Simulation summary

Formula; Space group; System; Theory; Remark; Result
BiLa3S2; P-3m1, #164; (11-20) slab, 8.6 Å thick film; vdW-DF-C09; -; electronic DOS in a window of about ±0.2 eV centered on the Fermi energy 0.627 states/eV per atom
Zr2Co3Al; P63/mmc; (10-10) surface, 4.4 Å film; HSE03; doubtful: it includes the strain energy of another functional's geometry; specific surface energy 1.45 J/m^2
Hf2ZrNbN4; I-4m2; (100) surface, 6.7 Å film; HSEsol; -; work function φ 2.15 eV
Ag4Cu8FO15; P1, #1; -; mBEEF; -; electronic DOS in a window of about ±0.4 eV centered on the Fermi energy 0.406 states/eV per atom
AgCu4Ni2Pt; Pmm2, #25; -; DFT (LDA); -; electronic DOS in a window of about ±0.4 eV centered on the Fermi energy 0.832 states/eV per atom
ordered Ta0.5Nb0.5C; R3m, #160; (11-20) slab, 6.2 Å thick film; DFT (PBEsol); -; work function φ 3.96 eV
CaMgO16P4Sn2; C2/m, #12; -; r2SCAN+rVV10; -; CBM effective mass 0.59 m_e
ordered In0.75Ga0.25S; Cm, #8; -; r2SCAN+D3(BJ); -; bulk modulus B 33 GPa
MoO2Cl2 (dichlorodioxomolybdenum(VI)); -; nanosheet; hybrid DFT (HSE06); -; VBM depth below vacuum 9.08 eV
Fe4MnNi5; P4/m, #83; (101) slab, 8.9 Å thick film; r2SCAN+rVV10; -; "electronic DOS in a window of about ±0.2 eV centered on the Fermi energy 0.594 states/eV per atom; spin polarization near EF -50.52 %; largest local spin magnetic moment μ_spin 3.800 Bohr magnetons"
Sr2SnO4 (distrontium stannate); P42/ncm, #138; selenium-for-oxygen substitution (site 2 of 3), substitution level 1/16; SevenNet-l3i5 (machine-learned potential); -; substitution energy 4.41 eV
Mo3Nb2Ta; P4/mmm, #123; -; DFT (PBEsol); -; electronic DOS in a window of about ±0.4 eV centered on the Fermi energy 0.705 states/eV per atom
Ba3CuIn; C2/m, #12; neutral barium vacancy (4-fold site), simulation box of 30 atoms; hybrid DFT (HSE06); doubtful: a reported test of magnetic order or of stability may not show what is said of it; electronic DOS in a window of about ±0.4 eV centered on the Fermi energy 0.771 states/eV per atom
Ga2TiZr2; P4/mbm, #127; -; DFT (PBEsol); -; formation energy -0.55 eV per atom
SSb6Se3Te5; P1, #1; neutral native tellurium interstitial, pure-element reservoirs, 30-atom supercell; optB86b-vdW; doubtful: it includes the strain energy of another functional's geometry; E_f 1.59 eV
AgSr2; Pnma, #62; -; PET-OMAD-S (machine-learned potential); -; average volume per atom 36.5 A^3/atom
BiLi9Sb2; Immm, #71; -; WC; -; computed minimum vertical band gap 0.708 eV
AgAlS2 (silver thioaluminate); P3m1, #156; chromium-for-silver substitution, substitution level 1/9; DFT (r2SCAN); -; "unit cell dimension a 3.514 Å; lattice constant c 6.842 Å; doped-site bond distance d_avg, averaged over the 4 nearest neighbours 2.552 Å; relative change in mean atomic volume -0.319 %"
CuMgZr4; P4/mmm, #123; calcium-for-magnesium substitution, substitution level 1/4; DFT (PBEsol); -; electronic DOS in a window of about ±0.4 eV centered on the Fermi energy 0.890 states/eV per atom
CoNa3O2; P42/mnm, #136; (100) slab, 9.3 Å thick film; DFT (r2SCAN); -; VBM depth below vacuum 2.47 eV
CaIrTa; P4/nmm, #129; -; DFT (r2SCAN); -; electronic DOS in a window of about ±0.2 eV centered on the Fermi energy 0.639 states/eV per atom
B4InSb5; Imm2, #44; (100) slab, 5.6 Å thick film; DFT (PBEsol); -; specific surface energy 0.50 J/m^2
Hf5IrGa2; Fmmm; Sc substituting for Hf (6-fold site), 1 in 20; hybrid DFT (HSE06); -; electronic DOS in a window of about ±0.4 eV centered on the Fermi energy 0.774 states/eV per atom
Ga2Al4N3P3; P3m1; Te substituting for P (next to 4 Ga), 1 in 12; DFT (LDA); doubtful: it includes the strain energy of another functional's geometry; substitution energy 1.75 eV